Computed values

| compound | space group | system | theory | remark | result |
|---|---|---|---|---|---|
| pristine Cu(111) | - | C atom (bonded to H and 2 C; one of 5 alike) of intact adsorbed aniline, coverage = 1.14/nm2 | r2SCAN on r2SCAN+rVV10 geometries | - | initial-state Bader charge of C (no core hole) -0.02 e; C Bader charge (core-hole state, incl. hole charge) -1.29 e; adsorbate Bader electron gain in the core-hole state (overstates charge transfer) 0.64; max–min spread in initial-state C 1s chemical shifts among like atoms 0.27 eV |
| Mo(110) with one threefold-site O atom per two top-layer Mo atoms (2×1 periodicity) | - | C atom (in C4H10AlO; bonded to 3 H and C; one of 2 alike) of reacted AlMe2(OiPr) (split into C4H10AlO (on Mo and O) and CH3 (on Mo)), coverage = 0.89/nm2 | r2SCAN on r2SCAN+rVV10 geometries | other products may be lower; the hole is probably overscreened in this small cell | C Bader charge (core-hole state, incl. hole charge) -1.09 e; adsorbate Bader electron gain in the core-hole state (overstates charge transfer) 0.32 |
| a-SiO2 functionalized with OH at 4.1 groups/nm² | - | C atom (in a molecule with no bond to the surface; bonded to H, 2 C and Hf; one of 5 alike) of intact adsorbed HfCp(NMe2)3, coverage = 0.69/nm2 | r2SCAN on r2SCAN+rVV10 geometries | one small patch, and a learned potential made the glass; the surface is metastable, as it has a lower form; at best metastable, as a reacted form is lower | initial-state Bader charge of C (no core hole) -0.18 e; C Bader charge (core-hole state, incl. hole charge) -1.28 e; adsorbate Bader electron gain in the core-hole state (overstates charge transfer) 0.06; max–min spread in initial-state C 1s chemical shifts among like atoms 0.06 eV |
| hydroxylated m-HfO2(-111) surface with terminal OH, bridging OH and H2O coverages of 2.3, 2.3 and 2.3 nm⁻² | - | C atom (in CHO2; bonded to H and 2 O) of reacted HCOOH (split into CHO2 (on Hf) and H (on O)), coverage = 0.76/nm2 | r2SCAN on r2SCAN+rVV10 geometries | other products may be lower | initial-state Bader charge of C (no core hole) 1.67 e |
| bare Si(100) in the p(2×2) buckled-dimer reconstruction | - | C atom (bonded to 2 H, N and C; one of 2 alike) of intact adsorbed HNEt2, coverage = 0.85/nm2 | r2SCAN on r2SCAN+rVV10 geometries | - | initial-state Bader charge of C (no core hole) 0.26 e; C Bader charge (core-hole state, incl. hole charge) -0.81 e; adsorbate Bader electron gain in the core-hole state (overstates charge transfer) 0.18 |
| bare C54-TiSi2(001) | - | C atom (bonded to 3 H and C) of intact adsorbed GaEt3, coverage 0.64 per nm² | r2SCAN on r2SCAN+rVV10 geometries | the thin slab distorts; the surface is metastable, as it has a lower form; at best metastable, as a reacted form is lower | initial-state Bader charge of C (no core hole) 0.04 e; C Bader charge (core-hole state, incl. hole charge) -1.11 e; adsorbate Bader electron gain in the core-hole state (overstates charge transfer) 0.43 |
| NH2/NH-terminated β-Si3N4(0001) with 6.0 NH2 nm⁻² and 6.0 NH nm⁻² | - | C atom (in C9H21O3Ti; bonded to H, O and 2 C; one of 3 alike) of the adsorbed product of the step N-H* + Ti(OiPr)4 → N-Ti(OiPr)3* + iPrOH, coverage = 0.67/nm2 | r2SCAN on r2SCAN+rVV10 geometries | the product may have lower forms | initial-state Bader charge of C (no core hole) 0.56 e; C Bader charge (core-hole state, incl. hole charge) -0.55 e; adsorbate Bader electron gain in the core-hole state (overstates charge transfer) 0.13; max–min spread in initial-state C 1s chemical shifts among like atoms 0.18 eV |
| Ru(0001), with a quarter layer of O in hcp hollows (2×2) | - | C atom (bonded to 3 H and Al) of intact adsorbed AlMe3, coverage 0.99 per nm² | r2SCAN on r2SCAN+rVV10 geometries | partly dissociated, with a bond stretched by over 18%; at best metastable, as a reacted form is lower | initial-state Bader charge of C (no core hole) -0.69 e; C Bader charge (core-hole state, incl. hole charge) -1.34 e; adsorbate Bader electron gain in the core-hole state (overstates charge transfer) 0.46 |
| bare TiN (100) substrate | - | C atom (in C6H18HfN3; bonded to 3 H and N; one of 6 alike) of the adsorbed product of the step Hf(NMe2)4 → Hf(NMe2)3* + NMe2*, coverage = 0.86/nm2 | r2SCAN on r2SCAN+rVV10 geometries | the program warned about the relaxation's electronic state; the product may have lower forms | initial-state Bader charge of C (no core hole) 0.32 e; max–min spread in initial-state C 1s chemical shifts among like atoms 0.65 eV |
| SiC | P63mc | C on Si's site at the single Shockley stacking fault (3,1) on (0001), 4H polytype, Zhdanov numbers counted towards the Si face, charge 0 | r2SCAN (VASP) | - | Q_Bader(C), site nearest the fault plane 0.1 e; d_min(C–C) at the site nearest the fault plane 1.681 angstrom; off-site shift Δr(C) at the site closest to the fault 0.00 angstrom; Bader charge on C in the bulk-like region far from the fault 0.1 e; nearest-neighbor C–C distance far from the fault 1.676 angstrom; distance of the C atom from its ideal site in the bulk-like region far from the fault 0.01 angstrom |
| hydroxylated α-Al2O3(0001), with 15.3 bridging OH per nm² | - | C atom (in a molecule with no bond to the surface; bonded to 3 H and C; one of 2 alike) of intact adsorbed acetylacetone (enol), coverage 0.73 per nm² | r2SCAN on r2SCAN+rVV10 geometries | - | initial-state Bader charge of C (no core hole) -0.06 e; C Bader charge (core-hole state, incl. hole charge) -1.14 e; adsorbate Bader electron gain in the core-hole state (overstates charge transfer) 0.07; max–min spread in initial-state C 1s chemical shifts among like atoms 0.27 eV |
| pristine Rh(111) | - | C atom (in C4MoO4; bonded to O and Mo, and to 3 Rh of the surface) of reacted Mo(CO)6 (split into C4MoO4 (on Rh) and 2 × CO (on Rh)), coverage = 1.01/nm2 | r2SCAN on r2SCAN+rVV10 geometries | other products may be lower | initial-state Bader charge of C (no core hole) 0.65 e; C Bader charge (core-hole state, incl. hole charge) -0.08 e; adsorbate Bader electron gain in the core-hole state (overstates charge transfer) 1.22 |
| Ir(111)-(2×2) with 0.25 ML of O in fcc sites | - | C atom (bonded to 3 H and C; 2.4 Å above the adsorbate-free surface's top heavy atom) of intact adsorbed C2H6, coverage = 0.98/nm2 | r2SCAN on r2SCAN+rVV10 geometries | - | initial-state Bader charge of C (no core hole) 0.04 e; C Bader charge (core-hole state, incl. hole charge) -1.10 e; adsorbate Bader electron gain in the core-hole state (overstates charge transfer) 0.22 |
| BN (boron nitride) | F-43m, no. 216 | C_N at the (111) CTB, rotational twin, charge state -1 | r2SCAN meta-GGA | - | Q_Bader(C), site nearest the fault plane -2.63 e; shortest interatomic distance from C at the site adjacent to the fault plane (closest site) 1.551 angstrom; Bader charge on C in the bulk-like region far from the fault -2.64 e; nearest-neighbor distance of C far from the fault 1.55 angstrom |
| a-InGaZnO4 functionalized with OH at 6.9 groups/nm² | - | C atom (in C5H8InO3; bonded to H and 2 C) of the adsorbed product of the step O-In(acac)2* + H2O → O-In(OH)(acac)* + Hacac (earlier: In(acac)3 binds at O-H and loses acac as Hacac), coverage = 0.86/nm2 | r2SCAN on r2SCAN+rVV10 geometries | one small patch, and a learned potential made the glass; the surface is metastable, as it has a lower form; the product may have lower forms | initial-state Bader charge of C (no core hole) 0.00 e; C Bader charge (core-hole state, incl. hole charge) -1.32 e; adsorbate Bader electron gain in the core-hole state (overstates charge transfer) 0.13 |
| bare Pnma-NiSi(010) (shortest cell edge along b) | - | C atom (bonded to O and Mo, and to Si and Ni of the surface) of intact adsorbed Mo(CO)6, coverage = 0.89/nm2 | r2SCAN on r2SCAN+rVV10 geometries | the thin slab distorts; the surface is metastable, as it has a lower form; at best metastable, as a reacted form is lower; a bond of the surface opens | initial-state Bader charge of C (no core hole) -0.45 e; C Bader charge (core-hole state, incl. hole charge) -0.89 e; adsorbate Bader electron gain in the core-hole state (overstates charge transfer) 1.02 |
| bare W(110) | - | C atom (in C4H4; bonded to H and C, and to 2 W of the surface) of reacted thiophene (split into C4H4 (on W) and S (on W)), coverage 0.88 per nm² | r2SCAN on r2SCAN+rVV10 geometries | other products may be lower | initial-state Bader charge of C (no core hole) -0.48 e; C Bader charge (core-hole state, incl. hole charge) -1.30 e; adsorbate Bader electron gain in the core-hole state (overstates charge transfer) 0.90 |
| clean β-Ga2O3(010) surface | - | C atom (in C2H3O2; bonded to 2 O and C) of reacted acetic acid (split into C2H3O2 (on Ga) and H (on O)), coverage = 0.73/nm2 | r2SCAN on r2SCAN+rVV10 geometries | the surface is metastable, as it has a lower form; other products may be lower; less sure, as electrons probably drifted into a level that the hole pulls down | C Bader charge (core-hole state, incl. hole charge) 0.47 e; adsorbate Bader electron gain in the core-hole state (overstates charge transfer) 0.38 |
| uncovered (111) face of CoSi2 with a terminal silicon–cobalt–silicon trilayer | - | C atom (bonded to 2 H, C and S) of intact adsorbed BuSH, coverage = 0.91/nm2 | r2SCAN on r2SCAN+rVV10 geometries | - | initial-state Bader charge of C (no core hole) -0.10 e; C Bader charge (core-hole state, incl. hole charge) -1.06 e; adsorbate Bader electron gain in the core-hole state (overstates charge transfer) 0.56 |
| bare RuAl (110) substrate | - | C atom (bonded to H, 2 C and Ru; one of 4 alike) of intact adsorbed tricarbonyl(1,3-cyclohexadiene)ruthenium, coverage = 1.00/nm2 | r2SCAN on r2SCAN+rVV10 geometries | - | initial-state Bader charge of C (no core hole) -0.14 e; C Bader charge (core-hole state, incl. hole charge) -1.17 e; adsorbate Bader electron gain in the core-hole state (overstates charge transfer) 0.79; max–min spread in initial-state C 1s chemical shifts among like atoms 0.27 eV |
| diamond-cubic germanium | Fd-3m, no. 227 | (C_Ge–N_Ge) defect complex, at the measured lattice, charge -3, atom: C with 1 N at 1.24 Å and 2 Ge at 2.05 to 2.10 Å, part of the defect | r2SCAN meta-GGA | - | ground-state partial charge on carbon from Bader analysis 0.34 e |
| bare InP (110) substrate | - | C atom (bonded to H and 2 C) of intact adsorbed acetylacetone (enol), coverage = 0.68/nm2 | r2SCAN on r2SCAN+rVV10 geometries | less sure, as electrons probably drifted into a level that the hole pulls down | C Bader charge (core-hole state, incl. hole charge) -1.27 e; adsorbate Bader electron gain in the core-hole state (overstates charge transfer) 0.26 |
| bare cubic TaN(100), distorted | - | C atom (bonded to H and 2 C, and to Ta of the surface) of intact adsorbed hexafluoroacetylacetone (enol), coverage 0.65 per nm² | r2SCAN on r2SCAN+rVV10 geometries | the thin slab distorts; the surface is metastable, as it has a lower form | initial-state Bader charge of C (no core hole) -0.04 e; C Bader charge (core-hole state, incl. hole charge) -1.27 e; adsorbate Bader electron gain in the core-hole state (overstates charge transfer) 0.80 |
| gaseous tetrakis(tert-butoxo)titanium (Ti(OtBu)4) | - | C atom (bonded to O and 3 C; one of 4 alike), molecule in isolation | r2SCAN on r2SCAN+rVV10 geometries | - | initial-state Bader charge of C (no core hole) 0.60 e; C Bader charge (core-hole state, incl. hole charge) -0.50 e; max–min spread in initial-state C 1s chemical shifts among like atoms 0.26 eV |